Computed values

TaRuFe$_4$ (space group F-43m, #216)
functional: PBEsol+SOC
electronic DOS in a window of about ±0.2 eV centered on the Fermi energy: 1.313 states/eV per atom
maximum atom-resolved spin moment: 1.832 μ_B
maximum on-site orbital magnetic moment (absolute value): 0.099 μ_B

Ge$_3$Se (space group Cmcm, #63)
functional: WC
electronic DOS in a window of about ±0.2 eV centered on the Fermi energy: 0.451 states/eV per atom

PtNiCuAl3 (space group P3m1), -2.4% uniaxial strain along [1-100]
functional: PBEsol
electronic DOS in a window of about ±0.2 eV centered on the Fermi energy: 0.257 states/eV per atom
ħω_p (directional average): 6.080 eV
ρ$_{0λ}$ averaged over transport directions: 11.53 10⁻¹⁶ Ω m²
uniaxial stress σ (positive in tension): -4.168 GPa

Ba2FeAgO6 (space group Fm-3m)
functional: PBEsol+SOC
remark: not the ground state
electronic DOS in a window of about ±0.2 eV centered on the Fermi energy: 0.562 states/eV per atom
maximum atom-resolved spin moment: 2.372 μ_B
maximum on-site orbital magnetic moment (absolute value): 0.008 μ_B